Simulation summary

(110) B2 AgYb surface, AgYb termination above AgYb by DFT (r2SCAN) → out-of-plane displacement of outer ytterbium atoms (positive away from the slab centre) 0.04 Å, out-of-plane displacement of outer silver atoms (positive away from the slab centre) -0.21 Å
(111) titanium(III) borate surface [C2/c], O termination above TiBO by r2SCAN+U → out-of-plane displacement of outer oxygen atoms (positive away from the slab centre) -0.08 Å
(010) GaYBa2Te5 surface [Cmc21], a half layer of Te termination above Te by r2SCAN+rVV10 → out-of-plane displacement of outer tellurium atoms (positive away from the slab centre) 0.00 Å
(010) Rb2AgS3C3N3 surface [P21/c], Rb termination above N by DFT (r2SCAN) → out-of-plane displacement of outer rubidium atoms (positive away from the slab centre) -0.42 Å
(101) AlZn2Rh4Ti surface [P4/mmm], a half layer of Zn termination above 2 Rh by DFT (r2SCAN) → out-of-plane displacement of outer zinc atoms (positive away from the slab centre) -0.06 Å
(10-1) Hf3ScS6 surface [C2/m], Hf3ScS6 termination above Hf3ScS6 by DFT (r2SCAN) → out-of-plane displacement of outer scandium atoms (positive away from the slab centre) -0.14 Å, out-of-plane displacement of outer hafnium atoms (positive away from the slab centre) -0.24 Å
(10-11) HgK4As2 surface [R-3m], K termination above K and As by r2SCAN+rVV10 → out-of-plane displacement of outer potassium atoms (positive away from the slab centre) -0.05 Å
(010) cesium tetrafluoroantimonate surface [Pbam], 2 F termination above a half layer of Sb and 2 F by DFT (r2SCAN) → out-of-plane displacement of outer fluorine atoms (positive away from the slab centre) -0.32 Å
(110) iridium(IV) oxide surface [P42/mnm], O termination above Ir2O2 by DFT (r2SCAN) → out-of-plane displacement of outer oxygen atoms (positive away from the slab centre) -0.01 Å
(001) AsSe2 surface [C2/m], Se termination above Se and As by r2SCAN+rVV10 → out-of-plane displacement of outer selenium atoms (positive away from the slab centre) 0.02 Å
(011) C7H3AgN2O6 surface [P21/c], O (out of CO2) termination above O (out of C3O2), N, O, CH, H, CON, C, H, C3O (out of C3O2), CO (out of CO2) and CNH by r2SCAN+rVV10 → out-of-plane displacement of outer oxygen atoms (positive away from the slab centre) 0.06 Å
Ti5Si2P2 [Cmce], (001) surface, ending in 2 Ti over Si by DFT (r2SCAN) → out-of-plane displacement of outer titanium atoms (positive away from the slab centre) -0.26 Å
(01-12) Ir3Co2 surface [R-3m], a half layer of Ir termination above Co, Ir and Ir by DFT (r2SCAN) → out-of-plane displacement of outer iridium atoms (positive away from the slab centre) -0.15 Å
(10-11) Ba3TeS2 surface [P-3m1], a half layer of Ba termination above S, Ba and Te by r2SCAN+rVV10 → out-of-plane displacement of outer barium atoms (positive away from the slab centre) -0.27 Å
(001) MnCsF4 surface [P4/n], a half layer of Cs termination above Cs by r2SCAN+U → out-of-plane displacement of outer cesium atoms (positive away from the slab centre) -0.64 Å
(010) RhScLa2O6 surface [P21/c], 2 O termination above La by DFT (r2SCAN) → out-of-plane displacement of outer oxygen atoms (positive away from the slab centre) -0.28 Å
(101) TiBa3O5 surface [I4/mcm], a half layer of O termination above O and Ba by DFT (r2SCAN) → out-of-plane displacement of outer oxygen atoms (positive away from the slab centre) -0.50 Å
(100) Heusler AlTaCo2 surface, a half layer of Co termination above TaAl by DFT (r2SCAN) → out-of-plane displacement of outer cobalt atoms (positive away from the slab centre) -0.20 Å
(11-21) Ir3TmB2 surface [P6/mmm], a half layer of Ir termination above TmIr2B2 by DFT (r2SCAN) → out-of-plane displacement of outer iridium atoms (positive away from the slab centre) -0.51 Å
(01-12) Ti2HfC2 surface [R-3m], Ti termination above C by DFT (r2SCAN) → out-of-plane displacement of outer titanium atoms (positive away from the slab centre) -0.36 Å
(0001) ilmenite-type VCuO3 surface [R-3], Cu termination above 3 O by DFT (r2SCAN) → out-of-plane displacement of outer copper atoms (positive away from the slab centre) -0.51 Å
(210) BeCd4Te5 surface [I-4], Te termination above Cd4BeTe3 by r2SCAN+rVV10 → out-of-plane displacement of outer tellurium atoms (positive away from the slab centre) 0.16 Å
Hf2Ta2C3 [C2/m], (201) surface, ending in Hf over C by DFT (r2SCAN) → out-of-plane displacement of outer hafnium atoms (positive away from the slab centre) -0.10 Å
(121) olivine-type SnMg2Se4 surface, Se (out of 3 Se) termination above 2 Se (out of 3 Se) and Se by r2SCAN+rVV10 → out-of-plane displacement of outer selenium atoms (positive away from the slab centre) -0.19 Å